First-principles data

| Crystal | Symmetry | Case | Functional | Remark | Result |
|---|---|---|---|---|---|
| francium potassium bromide (FrK₃Br₄) | Cmmm, no. 65 | - | HSE | - | D_calc 3.335 g/cm³; average nearest-neighbor distance ⟨dNN⟩ 3.378 Å; a-axis lattice constant 9.792 Å; lattice constant b 13.81 Å; cell length c 4.861 Å; average distance from the Br site to its 6 nearest neighbors 3.453 Å |
| L12 Pt₃Fe | - | -1.5% strain applied along the [110] axis | MACE-MPA-0 (machine-learned potential) | not the ground state; without LO-TO splitting | maximum zone-center phonon frequency (no LO-TO splitting) 192 cm⁻¹ |